Experimentally, In on ZnO has a Schottky barrier for electrons of 0.3 eV (300 K). When an In contact on ZnO (10-10) is calculated with r²SCAN with HSE06 band edges (remark: this method failed its lab check), the Schottky barrier to the conduction band is 0.01 eV and the Schottky barrier to the valence band is 2.49 eV.
Experimentally, Ag on ZnO has a Schottky barrier for electrons of 0.69 eV ((0001) face, O-terminated, n-type). When Ag(001) on ZnO(11−20) (wurtzite structure) is calculated with r²SCAN+rVV10 with HSE06 band edges, the Schottky barrier to the conduction band is 0.17 eV.
When a TaB<sub>2</sub> contact on Si (111) is calculated with r²SCAN with HSE06 band edges (remark: this method failed its lab check), the Schottky barrier to the conduction band is 0.50 eV and the Schottky barrier to the valence band is 0.62 eV.
We ran r²SCAN with HSE06 band edges on IrO2 on GaAs(110) (remark: this method failed a lab check: a barrier's change between two contacts on one III–V crystal; this method failed a lab check: a barrier's change between two nitrides or other such compounds on Si or Ge) and found that its Schottky barrier to the conduction band is 0.26 eV and its Schottky barrier to the valence band is 0.97 eV.
We ran r²SCAN+rVV10 with HSE06 band edges on Pbcn V<sub>2</sub>C (010)/F-43m BP (110) (remark: this method failed a lab check: a barrier's change between two metals on one substrate) and found that its Schottky barrier to the conduction band is 1.52 eV and its Schottky barrier to the valence band is 0.43 eV.
When a Cr contact on AlP (001) is calculated with r²SCAN with HSE06 band edges (remark: this method failed a lab check: a barrier's change between two contacts on one III–V crystal; this method failed a lab check: a barrier's change between two nitrides or other such compounds on Si or Ge), the Schottky barrier to the conduction band is 0.75 eV and the Schottky barrier to the valence band is 1.50 eV.
We ran r²SCAN+rVV10 with HSE06 band edges on a PtTe<sub>2</sub> contact to 1L SnSe (remark: this method failed a lab check: a barrier's change between two contacts, against spectra) and found that its Schottky barrier to the conduction band is 0.941 eV and its Schottky barrier to the valence band is 0.604 eV.
When a HfSi<sub>2</sub> contact on InAlAs<sub>2</sub> (001) is calculated with r²SCAN with HSE06 band edges (remark: this method failed a lab check: a barrier's change between two contacts on one III–V crystal; this method failed a lab check: a barrier's change between two nitrides or other such compounds on Si or Ge), the Schottky barrier to the conduction band is 0.42 eV and the Schottky barrier to the valence band is 0.94 eV.
When oxygen in an interstitial site at the Si(111)/C49-TiSi<sub>2</sub>(131) interface (2D concentration of 1.3×10¹⁴ atoms per cm²) is calculated with DFT-r2SCAN (remark: another sort of site lies lower; an idealized interface; this method failed its lab check), the n-type Schottky barrier height is 0.64 eV and the hole Schottky barrier height is 0.14 eV.
When the Pb (001)/Y<sub>2</sub>SiO<sub>5</sub> (001) interface is calculated with r²SCAN+rVV10 with HSE06 band edges, the Schottky barrier to the conduction band is 3.39 eV.
We ran r²SCAN+rVV10 with HSE06 band edges on R-3c Zr<sub>3</sub>O (0001)/P3<sub>1</sub>21 Se (10-10) (remark: this method failed a lab check: a barrier's change between two metals on one substrate) and found that its Schottky barrier to the conduction band is 1.06 eV and its Schottky barrier to the valence band is 0.52 eV.
When Cmcm LaRh(010) on Pm-3m Ca3SnO(110) is calculated with r²SCAN+rVV10 with HSE06 band edges (remark: this method failed a lab check: a barrier's change between two metals on one substrate), the Schottky barrier to the conduction band is 0.52 eV and the Schottky barrier to the valence band is -0.28 eV.
We ran r²SCAN+rVV10 with HSE06 band edges on I4/mcm Ta<sub>5</sub>Si<sub>3</sub> (101)/C2/c Ta<sub>2</sub>O<sub>5</sub> (100) (remark: this method failed a lab check: a barrier's change between two metals on one substrate) and found that its Schottky barrier to the conduction band is 0.73 eV and its Schottky barrier to the valence band is 3.96 eV.
When Pm-3m FeNi<sub>3</sub> (100)/P2/c InTaO<sub>4</sub> (010) is calculated with r²SCAN+rVV10 with HSE06 band edges (remark: this method failed a lab check: a barrier's change between two metals on one substrate), the Schottky barrier to the conduction band is 1.40 eV and the Schottky barrier to the valence band is 3.96 eV.
We ran r²SCAN with hybrid band edges on amorphous Zr0.6Si0.4O2 on GaN (remark: a learned potential made the glass; this method failed a lab check: barrier for electrons) and found that its conduction band step from GaN to Zr<sub>0.6</sub>Si<sub>0.4</sub>O<sub>2</sub> is 2.077 eV.
When an Ag<sub>3</sub>Sb contact on Cd<sub>2</sub>SeTe (110) is calculated with r²SCAN with HSE06 band edges (remark: this method failed its lab check), the Schottky barrier to the conduction band is 0.06 eV and the Schottky barrier to the valence band is 1.04 eV.